## AlN(0001) with 3 NH$_{2}$ + 1 NH$_{3}$ per four top-layer Al atoms, one on each, etch step *Al + *NH2 + HF(g) → *Al-F + NH3(g) (HF turning NH2 into NH3), 1.00 nm² surface cell
transition-state theory on r2SCAN+rVV10 results
remark: not checked against measurements; a higher saddle may lie on the way; the polar slab has an unscreened field; the saddle covers only a later part of the step
log₁₀ of the barrier-crossing rate (s⁻¹ per free site) from the gas phase at 25 °C and 1 Torr: -12.3
log₁₀ of the barrier-crossing rate (s⁻¹ per free site) from the gas phase at 250 °C and 1 Torr: -6.3
log₁₀ of the barrier-crossing rate (s⁻¹ per free site) from the gas phase at 600 °C and 1 Torr: -3.2
log10 of the first-order rate constant (s⁻¹) for crossing the barrier from the path's starting structure at 25 °C: -15.4
log10 of the first-order rate constant (s⁻¹) for crossing the barrier from the path's starting structure at 250 °C: -3.4
log10 of the first-order rate constant (s⁻¹) for crossing the barrier from the path's starting structure at 600 °C: 2.9

## amorphous SiO$_{2}$ (1.4 free OH per nm²), ligand transfer O* + NbCl5 → O-NbCl4* + Cl*, which hands Cl to a top Si atom (originally bonded to 4 O), 1.45 nm² surface cell
transition-state theory on HSE06-D3(BJ)//r2SCAN+rVV10 results
remark: not checked against measurements; a higher saddle may lie on the way; a lower path may exist; one patch of a glass that a learned potential made; the site is in a strained three-membered ring; the surface is metastable, as it has a lower form
log10 r (r in s⁻¹ per free site) from the gas phase at 1 Torr, 150 °C: 0.7
log10 r (r in s⁻¹ per free site) from the gas phase at 1 Torr, 250 °C: 0.6
log10 r (r in s⁻¹ per free site) from the gas phase at 1 Torr, 350 °C: 0.5
log10 of the kinetic constant in s⁻¹ for the adsorbed molecule passing over the barrier at 150 °C: 1.5
log10 of the kinetic constant in s⁻¹ for the adsorbed molecule passing over the barrier at 250 °C: 3.6
log10 of the kinetic constant in s⁻¹ for the adsorbed molecule passing over the barrier at 350 °C: 5.0